crystal; space group; case; theory; remark; result
HfZrO4; Cmmm; interstitial C, in the growth that favours it most, with chemical potentials relative to the elements of 0 eV for C; r²SCAN with HSE06 band edges; "a lower state may be missing; not checked against measurements"; "charge-state -2 formation energy (EF at the VB maximum) 12.15 eV; formation energy with the Fermi level at midgap 3.74 eV"
h-boron nitride; -; Ar in an interstitial position (Arᵢ), optimal growth conditions for doping, Ar at 0 eV on a chemical-potential scale where the pure element is 0; r²SCAN+rVV10 with HSE06 band edges; "a lower state may be missing; not converged with the cell's size; not checked against measurements"; "charge-state 0 formation energy (EF at the VB maximum) 3.83 eV; formation energy with the Fermi level at midgap 3.83 eV"
zinc-blende carborundum; -; Fe in an interstitial position (Feᵢ), optimal growth conditions for doping, Fe at -0.1 eV on a chemical-potential scale where the pure element is 0; r²SCAN with HSE06 band edges + a polaron self-interaction correction; "a lower state may be missing; not checked against measurements"; charge-state +1 formation energy (EF at the VB maximum) 3.98 eV
trigonal lithium metaniobate; -; Cr in an interstitial position (Crᵢ), optimal growth conditions for doping, Cr at -0.8 eV on a chemical-potential scale where the pure element is 0; r²SCAN with HSE06 band edges; "a lower state may be missing; not checked against measurements"; charge-state +2 formation energy (EF at the VB maximum) -6.33 eV
disilicon dinitride oxide (Si₂ON₂); Cmc2₁, orthorhombic; Nb atom occupying a Si lattice site (NbSi), dopant-favourable growth limit, (Δμ_Nb, Δμ_Si) = (-1.63, -1.69) eV with respect to the elements; r²SCAN with HSE06 band edges; "the defect may not keep this charge in a larger cell; an unsure finite-size correction; not checked against measurements"; charge-state -4 formation energy (EF at the VB maximum) 27.14 eV
diarsenic triselenide (As₂Se₃); C2/m, monoclinic; Ga atom occupying an As lattice site (GaAs), Wyckoff 4i, first shell of 6 Se, mean neighbour distance 2.68 Å, at the chemical-potential limit most favourable to the defect (Ga: -1.43 eV, As: 0 eV, zero = pure element); r²SCAN+rVV10 with HSE06 band edges; not checked against measurements; "charge-state 0 formation energy (EF at the VB maximum) 0.32 eV; formation energy with the Fermi level at midgap 0.32 eV"
corundum (aluminum(III) oxide); -; Co atom occupying an Al lattice site (CoAl), dopant-favourable growth limit, (Δμ_Co, Δμ_Al) = (-1.77, -6.62) eV with respect to the elements; r²SCAN with HSE06 band edges; "the defect may not keep this charge in a larger cell; an unsure finite-size correction; not checked against measurements"; charge-state +3 formation energy (EF at the VB maximum) -1.67 eV
2H-WS2; P63/mmc; interstitial As, in the growth that favours it most, with chemical potentials relative to the elements of 0 eV for As; r²SCAN+rVV10 with HSE06 band edges; "a lower state may be missing; not checked against measurements"; "charge-state -3 formation energy (EF at the VB maximum) 9.70 eV; formation energy with the Fermi level at midgap 4.78 eV"